First-principles data

With r²SCAN+rVV10, we obtain for Mo9S26 in Cm a magnetic moment of 0.0 μ_B/atom.

Calculations on Tm<sub>3</sub>TaPt<sub>12</sub> in #123 with DFT-r2SCAN (remark: 4f moments left out) yield a magnetic moment of 0.0 μ_B/atom.

Calculations on SmRu<sub>2</sub>Ge<sub>2</sub> in #139 with DFT-r2SCAN (remark: 4f moments left out) yield a magnetic moment of 0.0 μ_B/atom.

With DFT-r2SCAN, we obtain for Tm2InSi2 in P4/mbm (remark: 4f moments left out) a magnetic moment of 0.0 μ_B/atom.

With r²SCAN+rVV10, we obtain for TlZnOF<sub>3</sub> in #31 a magnetic moment of 0.0 μ_B/atom.

With r²SCAN+rVV10, we obtain for Cs2RbCuWSeS4 in P21/m a magnetic moment of 0.0 μ_B/atom.

With HSEsol, we obtain for KLi<sub>2</sub>NbS<sub>4</sub> in #121 a magnetic moment of 0.0 μ_B/atom.

Calculations on Bi<sub>4</sub>SnTe<sub>7</sub> in #164 with rev-vdW-DF2 yield a magnetic moment of 0.0 μ_B/atom.